Computed values

Calculations on orthorhombic W2Nb2CN2 (Imm2, orthorhombic) with r2SCAN+rVV10 yield a density of states within about 0.2 eV of the Fermi energy of 0.329 states/eV per atom.
Calculations on tetragonal MoZr4N4 (I4/m, tetragonal) with SOGGA yield a density of states within about 0.2 eV of the Fermi energy of 0.234 states/eV per atom.
With PBEsol+SOC, we obtain for tetragonal ordered YIn0.5Ga0.5 (P4/mmm, tetragonal) (remark: doubtful) a density of states within about 0.2 eV of the Fermi energy of 0.553 states/eV per atom.
Calculations on tetragonal AlAuCu2 (P4/mmm, tetragonal) with GGA-PBEsol yield a density of states within about 0.2 eV of the Fermi energy of 0.320 states/eV per atom, an average band velocity magnitude at EF of 9.307 10⁵ m/s, a C11 of 143.4 GPa, a C12 of 150.9 GPa, a C13 of 147.7 GPa and a C33 of 200.1 GPa.
Calculations on orthorhombic Cu5PtPd2 (Cmmm, orthorhombic) with BEEF-vdW yield a density of states within about 0.2 eV of the Fermi energy of 0.460 states/eV per atom.
Calculations on rhombohedral Mo2Sb3 (R-3c, rhombohedral) with GGA-PBEsol yield a density of states within about 0.2 eV of the Fermi energy of 0.973 states/eV per atom.
Calculations on rhombohedral As (external pressure of 2 GPa) with PBEsol+D3(BJ) yield a density of states within about 0.2 eV of the Fermi energy of 0.069 states/eV per atom.
Calculations on tetragonal Al2Ga3N2Sb3 (I-4m2, tetragonal) with TASK yield a density of states within about 0.2 eV of the Fermi energy of 0.304 states/eV per atom.